| Crystal | Space group | Case | Functional | Remark | Result |
|---|---|---|---|---|---|
| half-monolayer (2×1) phase of O in triply coordinated sites on Mo(110) | - | C atom (in C12H10Co2O6; bonded to O and Co; one of 5 alike) of reacted dicobalt hexacarbonyl tert-butylacetylene (rearranged), adsorbed at an areal density of 0.55/nm² | PBEsol ΔSCF on r²SCAN+rVV10 geometries | not checked against measurements; other products may be lower | core-level C 1s binding-energy shift (relative to C bonded to O and Co in gaseous CCTBA, a mean over 6 such atoms, after adding the adsorbate-free surface's work function) -1.36 eV |
| (2×1)-reconstructed Si(100) surface with one Si–OH and one Si–H per dimer, all Si–OH on the same side of the row | - | C atom (in a molecule with no bond to the surface; bonded to H, O and C) of intact adsorbed benzaldehyde, adsorbed at an areal density of 0.85/nm² | HSE06 ΔSCF on r²SCAN+rVV10 geometries | not checked against measurements; the surface is metastable, as it has a lower form; at best metastable, as a reacted form is lower; less sure, as electrons probably drifted into a level that the hole pulls down; a charge-transfer final state, so the main line may lie higher | core-level C 1s binding-energy shift (relative to C bonded to H, O and C in gaseous benzaldehyde) -1.56 eV |
| adsorbate-free Ru(0001) | - | C atom (bonded to H, 2 C and Hf, and to Ru of the surface) of intact adsorbed HfCp2Cl2, adsorbed at an areal density of 0.99/nm² | RPBE ΔSCF on r²SCAN+rVV10 geometries | not checked against measurements; partly dissociated, with a bond stretched by over 18% | core-level C 1s binding-energy shift (relative to C bonded to H, 2 C and Hf in gaseous HfCp2Cl2, after adding the adsorbate-free surface's work function) -1.19 eV |
| HfO₂(-111) (monoclinic, hydroxylated, 2.3 terminal OH + 2.3 bridging OH + 2.3 H₂O per nm²) | - | C atom (bonded to 3 H and O) of intact adsorbed MeOH, adsorbed at an areal density of 0.76/nm² | HSE06 ΔSCF on r²SCAN+rVV10 geometries | not checked against measurements | C 1s XPS chemical shift from C bound to 3 H and one O in gaseous methanol -0.44 eV |
| bare Cu(111) | - | C atom (in C11H10Co2O5; bonded to O and Co, and to Cu of the surface; C-O 1.16 Å, C-Co 1.76 Å, C-surface Cu 2.19 Å; one of 2 alike) of the adsorbed product of the step CCTBA → CO* + C11H10Co2O5* (CCTBA dissociates at its Co-C bond), coverage 1.14 per nm² | RPBE ΔSCF on r²SCAN+rVV10 geometries | not checked against measurements; the product may have lower forms | core-level C 1s binding-energy shift (relative to C bonded to O and Co in gaseous CCTBA, a mean over 6 such atoms, after adding the adsorbate-free surface's work function) -2.49 eV |
| α-cristobalite SiO2(101) with 4.9 single silanols per nm² | - | C atom (in C4H15HfN2O3Si; bonded to 3 H and N; C-N 1.45 Å) of the adsorbed product of the step Hf-O-H* + SiH(NMe2)3 → Hf-O-SiH(NMe2)2* + HNMe2 (earlier: HfCl4 binds at O-H and loses Cl as HCl, then H2O replaces the grafted group's Cl with OH, releasing HCl (three times)), coverage 0.61 per nm² | PBEsol ΔSCF on r²SCAN+rVV10 geometries | not checked against measurements; the product may have lower forms | C 1s binding energy shift with respect to C bound to 3 H and one N in gaseous tris(dimethylamino)silane -0.18 eV |
| bare GaAs(110) surface | - | C atom (bonded to 3 H and N; C-N 1.47 Å; one of 2 alike) of intact adsorbed Sn(NMe2)4, adsorbed at an areal density of 0.74/nm² | HSE06 ΔSCF on r²SCAN+rVV10 geometries | not checked against measurements; partly dissociated, with a bond stretched by over 18% | C 1s core-electron binding energy shift (ΔCEBE) relative to C attached to 3 H and one N in gaseous Sn(N(CH3)2)4 -0.90 eV |
| 4H-SiC | P63mc | Mg on Si's site next to vanadium (V, which isn't a vacancy) on Si's site, 4H polytype, charge -1, on the Si site with 4 C at 1.88 to 1.89 Å and the Si site with 4 C at 1.89 to 1.90 Å, atom: C with 1 V at 1.82 Å, 2 Si at 1.86 Å and 1 Mg at 2.14 Å, 1.8 Å from the defect | PBEsol ΔSCF on r²SCAN geometries | such values missed their lab check | C 1s binding energy shift with respect to the corresponding site in the pristine bulk -0.88 eV; C 1s core-level binding energy shift relative to the average over C sites in the perfect crystal -0.90 eV |